{"formula": "Co diffusion along the coincidence interface of Ru(0001) with Si-terminated 3C-SiC(111)", "case": "matched at 4:3 surface cells, rotated by 30°, SiC strained by 1.4% and 1.4%", "xc": "DFT-r2SCAN", "remark": "this method missed its lab check; an idealized interface", "migration energy of the substitutional cobalt–ruthenium vacancy complex along [21̄1̄0] [eV]": 1.70, "migration energy of the substitutional cobalt–ruthenium vacancy complex along [011̄0] [eV]": 1.70, "Em of the Co interstitial/interstitialcy along [21̄1̄0] [eV]": 1.06, "Em of the Co interstitial/interstitialcy along [011̄0] [eV]": 1.06}
{"formula": "Fe at the Σ5 (210)[001] symmetric tilt grain boundary in fcc Cu", "case": "one solute atom per 0.86 nm²", "xc": "DFT-PBEsol", "remark": "the same calculation in r2SCAN missed its lab check", "segregation energy at the most stable site, relative to a substitutional site in bulk Cu (negative = favorable segregation) [eV]": 0.03}
{"formula": "(1̄11)-oriented monoclinic HfO₂ after surface hydroxylation (2.3 × 10¹⁴ terminal and 2.3 × 10¹⁴ bridging OH groups/cm²)", "case": "surface Hf atom (bonded to 6 O, and to O of the adsorbate; 1.8 Å below the adsorbate-free surface's top heavy atom) beside the adsorbed product of the step O-SiH2(NHtBu)* + H2O → O-SiH2(OH)* + tBuNH2 (earlier: SiH2(NHtBu)2 binds at O-H and loses NHtBu as tBuNH2), coverage 0.76 × 10¹⁴ cm⁻²", "xc": "HSE06 ΔSCF on r2SCAN+rVV10 geometries", "remark": "its lab check passed, but had no case like this; the product may have lower forms; less sure for a transition metal in a compound", "hafnium 4f7/2 core-electron binding energy shift (ΔCEBE) from the same level in the substrate [eV]": 0.18}
{"formula": "rutile germania", "sg": "P4₂/mnm", "case": "Tc_{Ge}, charge -1, spin 1, about D2h symmetry, nucleus: O with 3 Ge at 1.85 to 1.93 Å, 3.47 Å from the atom with the most spin, mean of 4 alike", "xc": "DFT-HSE06", "¹⁷O principal hyperfine coupling constant (smallest in magnitude) [MHz]": -0.33, "oxygen-17 hyperfine interaction tensor eigenvalue with the middle absolute value [MHz]": -0.57, "¹⁷O HFC principal value Aii (greatest in magnitude) [MHz]": -1.26, "A_iso^core(¹⁷O) [MHz]": -0.01}
{"formula": "gas-phase proton-transfer reaction WOF₂I₂ + HI → WOFI₃ + HF", "xc": "ωB97X-D3(BJ)", "reaction entropy ΔSr (298 K, 1 bar) [J/(mol K)]": 0.8, "reaction zero-point energy change ΔE_ZPE [kJ mol⁻¹]": 5.4}
{"formula": "reaction SiH3N(CH3)2* → N(CH3)2* + SiH3* on Si-terminated PtSi(011) (axes b < a < c) precovered with 3.8 N(CH3)2 per nm²", "case": "1.58 nm² surface supercell", "xc": "RPBE//rev-vdW-DF2", "remark": "the reactant is unbound in this method, so this means little", "intrinsic activation energy of the surface step, from the adsorbed reactant [eV]": 0.32}
{"formula": "diffusion of the interstitial O along the coincidence interface of Si-terminated CoSi2(111) with two sheets of graphene", "case": "3:7 coincidence cell, 10.9° rotation, graphene strained 0.1% and 0.1%", "xc": "r2SCAN+rVV10", "remark": "the same calculation in r2SCAN missed its lab check; an idealized interface", "migration energy along [1̄01] [eV]": 0.58, "migration energy along [12̄1] [eV]": 0.58, "minimum migration barrier over directions, relative to the bulk value [eV]": -0.56, "migration barrier in the easiest direction minus the bulk's, plus the segregation energy [eV]": -2.07}
{"formula": "amorphous In-Zn oxide (In:Zn = 5:1)", "case": "O atom (bonded to 4 In; to 3 In without the defect; 3.73 Å from the defect) at an O vacancy (charge +2; the missing O was bonded to 3 In; nearest metals In at 2.1 Å, In at 2.1 Å, In at 2.7 Å, Zn at 3.0 Å and In at 3.8 Å)", "xc": "DFT-r2SCAN", "remark": "not checked against measurements; a learned potential made the glass; without the cell's charged background, about 0.2 eV higher per unit of positive charge; with the core hole its sign may differ", "initial-state contribution to the O 1s binding energy shift from the average over O atoms in the defect-free film [eV]": 0.09, "O 1s binding energy shift without final-state effects, relative to the same atom in the absence of the defect [eV]": 0.43}
{"formula": "gas-phase abstraction reaction of Cl atoms with Ti(CH₃)Cl₃ to give Ti(CH₂)Cl₃ and HCl", "xc": "transition-state theory with Eckart tunneling on r2SCAN-D4//ωB97X-D3(BJ)", "remark": "not checked against measurements", "log10 k at 100 °C (high-pressure limit, k in cm³ molecule⁻¹ s⁻¹)": -9.4, "log10 k at 200 °C (high-pressure limit, k in cm³ molecule⁻¹ s⁻¹)": -9.4, "log10 k at 300 °C (high-pressure limit, k in cm³ molecule⁻¹ s⁻¹)": -9.4, "log10 k at 400 °C (high-pressure limit, k in cm³ molecule⁻¹ s⁻¹)": -9.5}
{"formula": "interstitial C atom close to the interface between SiO₂ and 4H-SiC(11̄00)", "case": "depth 2.4 Å in 4H-SiC (interface 1), coordination 1C+2Si for q = +2, 1C+3Si for q = -2", "xc": "DFT-HSE06", "remark": "one site in one model; the defect moves or rebonds away from this site; its depth differs with its charge; this method missed its lab check", "thermodynamic transition level ε(+1/0) relative to the 4H-SiC valence band maximum [eV]": 1.38, "+1/0 charge-transition level with respect to the 4H-SiC CBM, positive below it [eV]": 1.75, "trap energy ET − EV for the +1/0 transition, with respect to the a-SiO₂ valence band [eV]": 3.54, "depth of the (+1/0) defect level below the conduction band edge of amorphous SiO₂ [eV]": 3.93, "thermodynamic transition level ε(0/-1) relative to the 4H-SiC valence band maximum [eV]": 2.50, "0/-1 charge-transition level with respect to the 4H-SiC CBM, positive below it [eV]": 0.63}
{"formula": "titanium silicocarbide", "sg": "P6₃/mmc", "case": "Hf_{Ti}, energetically preferred site among the inequivalent ones", "xc": "DFT-r2SCAN", "remark": "not checked against measurements", "dissolution energy of Hf with elemental bulk Hf and Ti as reference states [eV]": 0.23}
{"formula": "B₂H₆ on unpassivated, bare Al(111)", "case": "molecular adsorbate, areal density 0.91 nm⁻²", "xc": "r2SCAN+rVV10", "nearest nonbonded approach of adsorbate H to surface Al [angstrom]": 3.13, "largest change in B–H bond distance upon adsorption [angstrom]": 0.004}
{"formula": "hydroxylated α-Al₂O₃(0001) (15.3 bridging OH/nm²)", "case": "band of the bend of OH bonded to two Al and Ru (mixed with the bend of OH bonded to two Al; the highest in wavenumber of 3 such; one mode per cell) at the reacting site after the step O-H* + RuCp2 → O-Ru(C5H5)* + CpH, 1.4 nm² supercell", "xc": "r2SCAN+rVV10", "remark": "such values missed their lab check in r2SCAN+rVV10; the product may have lower forms", "band position (harmonic approximation) [cm^-1]": 1100, "harmonic frequency of the deuterated isotopologue (D replacing H) [cm^-1]": 812}
{"formula": "TiN/o-HfO₂/TiN stack in short circuit ((001)-oriented Pca2_1 film, Ti-terminated (111) electrodes)", "case": "8 cation planes thick, rock-salt TiN strained to fit the film, abrupt single-domain model, polarization counted from cubic fluorite, with 1 O removed for each outermost cation at its top interface", "xc": "r2SCAN+rVV10", "remark": "not checked against measurements; electrons in the film probably pin an interface's barrier", "up-minus-down polarization difference in n-type SBH, averaged over both electrodes [eV]": -0.66}
{"formula": "interstitial Si near the interface of Si4O5N2 on Si(001)", "case": "1.6 Å into the Si from interface 1, bonded to 1 N + 1 O + 1 Si at charge +2, bonded to 2 Si at charge -1", "xc": "HISS", "remark": "one site in one model; the defect moves or rebonds away from this site; its depth differs with its charge; the same calculation in HSE06 missed its lab check", "Hubbard U of the defect level, U_eff, with q = +1 as the middle charge state [eV]": -1.72, "Hubbard U of the defect level, U_eff, with q = 0 as the middle charge state [eV]": 3.38}
{"formula": "cubic Y2O3", "sg": "Ia-3", "case": "Ca on Y's site next to Ca on Y's site, charge -1, spin 1/2, on the Y site with 6 O at a mean 2.28 Å and the Y site with 6 O at a mean 2.28 Å, about C1 symmetry, nucleus: O with 3 Y at 2.24 to 2.27 Å and 1 Ca at 2.38 Å, 2.98 Å from the atom with the most spin", "xc": "r2SCAN on HSE06 geometries", "remark": "this charge is never the stable one", "e²qQ/h for ¹⁷O [MHz]": -1.72, "net unpaired spin inside the atomic Voronoi polyhedron [electrons]": 0.054}
{"formula": "adlayer of dmap on Al/Cu-terminated η2-CuAl(001) (axes b < c < a)", "case": "1.48 nm² cell, dmap: 1-dimethylamino-2-propoxide", "xc": "r2SCAN+rVV10//rev-vdW-DF2", "remark": "not checked against measurements", "adlayer formation energy per adsorbate at 0.7 nm⁻², from CH₄(g), H₂O(g), NH₃(g) and H₂(g) [eV]": 2.68, "adlayer formation energy per adsorbate at 1.4 nm⁻², from CH₄(g), H₂O(g), NH₃(g) and H₂(g) [eV]": 2.70, "adlayer formation energy per adsorbate at 2.0 nm⁻², from CH₄(g), H₂O(g), NH₃(g) and H₂(g) [eV]": 2.77, "adlayer formation energy per adsorbate at 2.7 nm⁻², from CH₄(g), H₂O(g), NH₃(g) and H₂(g) [eV]": 2.95, "adlayer formation energy per adsorbate at 4.1 nm⁻², from CH₄(g), H₂O(g), NH₃(g) and H₂(g) [eV]": 3.56}
{"formula": "amorphous InGaZnO₄ cooled from the melt at 3 K/ps", "case": "Ga atom (bonded to 5 O; 3.49 Å from the defect) at an O vacancy with one H 2.9 Å away (charge -1; as H on metal; the missing O was bonded to 3 In; the metals nearest to the vacant site are In at 1.9 Å, In at 1.9 Å, In at 2.0 Å, Zn at 2.9 Å and Ga at 3.5 Å)", "xc": "DFT-r2SCAN", "remark": "not checked against measurements; a learned potential made the glass; metals trap two of the electrons, and in HSE06 such forms are almost never as stable as charge +1; includes a lasting rearrangement of the glass; without the cell's charged background, about 0.2 eV higher per unit of positive charge; with the core hole its sign may differ", "initial-state contribution to the Ga 1s binding energy shift from the average over Ga atoms in the defect-free film [eV]": 0.15, "Ga 1s binding energy shift without final-state effects, relative to the same atom in the absence of the defect [eV]": -0.08}
{"formula": "wurtzite Zn₀.₆₇Mg₀.₃₃O with lanthanum substituted on 4.17% of cation sites and a compensating cation-vacancy concentration of 2.08% of cation sites", "case": "cell and ions relaxed to zero stress, single Zn₂₉Mg₁₆La₂O₄₈ SQS cell", "xc": "DFT-HSE06", "remark": "this method missed its lab check", "calculated band-gap energy (counting any defect levels) [eV]": 3.2}
{"formula": "SiMe4 adsorbed on bare Pt(111)", "case": "molecular adsorbate, areal density 0.94 nm⁻²", "xc": "r2SCAN+rVV10", "Q_Bader(adsorbate), net [e]": 0.05, "work function change upon adsorption [eV]": -0.55}
{"formula": "F diffusion toward the bulk at the tetragonal MoSi₂(112) surface with Si termination", "case": "most weakly bound F adatom at a coverage of 4.8 atoms/nm² (4 per cell), the rest remaining adsorbed, from its most stable surface site to its most stable subsurface site within 2.15 Å of the surface", "xc": "RPBE + harmonic transition-state theory on rescaled rev-vdW-DF2 geometries and vibrations", "remark": "not checked against measurements; the highest saddle may be that of a move along the surface; the saddle leads to a state with a displaced host atom", "common logarithm of the first-order rate constant (s⁻¹) at 200 °C": -39.5, "common logarithm of the first-order rate constant (s⁻¹) at 300 °C": -30.4, "common logarithm of the first-order rate constant (s⁻¹) at 400 °C": -24.0}
{"formula": "bulk GaP (F-43m) in which 1.56% of the phosphorus sites are occupied by germanium (impurity density 3.9×10²⁰ cm⁻³)", "case": "periodic dopants in charge state q = 0, undoped lattice parameters from r2SCAN, w/o SOC", "xc": "TASK on r2SCAN geometries", "remark": "not checked against measurements", "L-valley energy relative to the conduction band minimum in the undoped host [eV]": 0.232, "dopant-induced change in the L-valley offset from the conduction band edge [eV]": 0.000, "energy of the zone-centre electron valley measured from the conduction-band edge, without doping [eV]": 0.797, "Gamma-valley energy shift with respect to the CB edge due to doping [eV]": -0.018}
{"formula": "niobium mononitride", "sg": "P6̄m2", "case": "vacancy-mediated chromium diffusion, occupying the Nb lattice site, associated with a missing Nb atom", "xc": "DFT-r2SCAN", "remark": "not checked against measurements", "solute–vacancy binding energy (positive = attractive) [eV]": 0.31}
{"formula": "α-cristobalite SiO₂(101) with a single-silanol density of 4.9 nm⁻²", "case": "band of the O-H stretch of OH bonded to Al and Si (mixed with the O-H stretch of weakly hydrogen-bonded OH bonded to Si; one mode per cell) at the reacting site after the step O-SiMe3* + Al2Me6 → O-Al2Me5* + SiMe4 (earlier: SiMe3(NMe2) binds at O-H and loses NMe2 as HNMe2), 1.6 nm² supercell", "xc": "r2SCAN+rVV10", "remark": "such values missed their lab check in r2SCAN+rVV10; the product may have lower forms", "band position (harmonic approximation) [cm^-1]": 3725, "harmonic frequency of the deuterated isotopologue (D replacing H) [cm^-1]": 2712}